Computed values

Ni3Ru2Re2O12 in C2/m, #12; DFT (PBE); ΔE_f: -1.09 eV/atom